Calculated properties

initially clean Al(100) surface with Cl at a coverage of 12.6 × 10¹⁴ cm⁻², recoil ejection of AlCl from the surface, kick along the outward normal to the group fragment of 1 Al and 1 Cl as a whole with ligands that it shared with its neighbours, which has 4 Al-Al and 1 Cl-Al bonds to the surface and whose Al lies 3.74 Å below the highest atom, 1.27 nm² cell at 0 K, one trajectory after a recoil of 5.922 eV
functional: r2SCAN molecular dynamics
rise of the fragment of 1 Al and 1 Cl (at 13.66 fs): 0.57 Å
rise of the fragment of 1 Al and 1 Cl (at 27.33 fs): 1.07 Å
rise of the fragment of 1 Al and 1 Cl (at 40.22 fs): 1.50 Å
rise of the fragment of 1 Al and 1 Cl (at 59.1 fs): 2.07 Å
rise of the fragment of 1 Al and 1 Cl (at 74.43 fs): 2.50 Å
rise of the fragment of 1 Al and 1 Cl (at 94.52 fs): 3.04 Å